Task: estimate the r2SCAN result for Ca in Ti at 500 K.
Answer: ΔG_seg at grain boundaries -0.333 eV, segregation energy at the most favorable site -0.435 eV and volume change per dissolved impurity atom 11.233 Å3

Q: What does r2SCAN+rVV10 give for cubic AuZn(111) grown on orthorhombic Cu₃Al(100)?
A: The ideal work of separation is 2.44 J m-2, the shortest distance across the interface is 2.56 angstrom and the Φ(AuZn) − Φ(Cu₃Al) is -0.33 eV.

Task: estimate the r2SCAN+rVV10 with HSE06 band edges result for trigonal Ag₂F(101̄0)/tetragonal Ga₂AsP(100) [zincblende (110)] (remark: this method failed a lab check: a barrier's change between two metals on one substrate).
Answer: n-type SBH 1.44 eV and p-type SBH 0.32 eV

Q: What does r2SCAN+rVV10 give for cubic PdCu₃(100) grown on rhombohedral Sb₂Te₃(0001) (remark: this method failed a lab check: work of separation)?
A: The ideal work of separation is 1.44 J m-2.

Task: estimate the r2SCAN result for Ti₃SiC₂(0001)/4H-SiC(0001) interface with interstitial fluorine (3.05×10¹⁴ atoms/cm²) (remark: the cell has a built-in field; a lone dopant may differ; an idealized interface; this method failed its lab check on Si and Ge).
Answer: n-type Schottky barrier height 0.61 eV and p-type Schottky barrier height 1.99 eV

Q: What does r2SCAN+rVV10 with HSE06 band edges give for the WSTe/PdSe₂ vdW heterojunction?
A: The conduction band offset (WSTe relative to PdSe₂) is 0.629 eV.

Q: What does r2SCAN with HSE06 band edges give for the ScB₁₂/F-terminated diamond(001) metal-semiconductor junction (remark: this method failed its lab check)?
A: The n-type SBH is 0.71 eV and the p-type SBH is 4.58 eV.

Task: estimate the r2SCAN result for HfNi2Ga on β-Ga2O3(001).
Answer: interface energy 0.26 J m-2

Q: What does r2SCAN give for a-SiO₂ covered by Pt₃Mn (remark: a learned potential made the glass)?
A: The EWF is 4.964 eV, the vacuum WF of the gate electrode with the dielectric removed is 5.163 eV and the unrelaxed interfacial separation energy per unit area is 0.613 J m-2.

Q: What does r2SCAN give for the Cr₃Si/Si(001) metal-semiconductor junction, with segregated Mg?
A: The interface energy is 1.69 J m-2.

Q: What does r2SCAN+rVV10 with HSE06 band edges give for the tetragonal BaS₃(001)/tetragonal PbF₄(001) heterojunction?
A: The valence band offset (BaS₃ relative to PbF₄) is 2.94 eV and the conduction band offset (BaS₃ relative to PbF₄) is 1.63 eV.

Q: What does r2SCAN give for the Ta₃B₄/CdS(101̄0) metal-semiconductor junction?
A: The interface energy is 1.72 J m-2.

Task: estimate the r2SCAN+rVV10 result for P63/mcm Sc5Si3(10-10) on P-4m2 AlInP2(100) [zincblende (110)] (remark: this method failed a lab check: work of separation).
Answer: ideal work of separation 2.20 J m-2

Task: estimate the r2SCAN+rVV10 result for hexagonal LiPd(101̄0) grown on trigonal La₂O₃(011̄1).
Answer: shortest distance across the interface 1.86 angstrom and interface dipole potential step ΔV 1.38 eV

Task: estimate the r2SCAN+rVV10 with HSE06 band edges result for hexagonal ZrB₂(0001)/rhombohedral NaBiO₃(0001) (remark: this method failed a lab check: a barrier's change between two metals on one substrate).
Answer: n-type SBH -0.75 eV and p-type SBH 3.39 eV

Task: estimate the r2SCAN result for the NbRh₃/InAlAs₂(001) metal-semiconductor junction.
Answer: interface energy 0.79 J m-2